Calculated properties

Crystal; Space group; Functional; Remark; E_mix (ref. Hf2NiSi3 and Hf2PtSi3, both Fmmm) [meV atom⁻¹]
hafnium nickel platinum silicide (Hf4NiPtSi6); Fmm2; hybrid DFT (HSE06); doubtful: it includes the strain energy of another functional's geometry; 3.537